First-principles data

## SnS-type SnSe monolayer, at +2% strain along the zigzag axis with the other axis held, uniform polarization reversal at fixed lattice, at the transition state
r2SCAN+rVV10 results
remark: not checked against measurements
shortest Sn-Se distance (Sn with 5 neighbors): 2.67 Å
longest Sn-Se distance (Sn with 5 neighbors): 3.29 Å